DFT results

- rhombohedral N2SiZn (R3m), biaxially strained by -1.5% in the (10-10) plane: HSE06 computed energy band gap 1.9 eV